We ran hybrid DFT (HSE06) on a defect pair of Se on a lattice site and a Si vacancy (Se_Si–V_Si) in elemental silicon-I (charge -1, spin 1/2, about Cs symmetry, nucleus: Si with 4 Si at 2.36 Å, 4.05 Å from the atom with the most spin, mean of 2 alike) (remark: sensitive to the k-mesh) and found that its spin density integrated over the atom's Voronoi cell is 0.017 electrons, its spin-up minus spin-down s occupation in the atom's PAW sphere is 0.002 electrons and its p contribution to the site's PAW-sphere spin magnetisation is 0.006 electrons.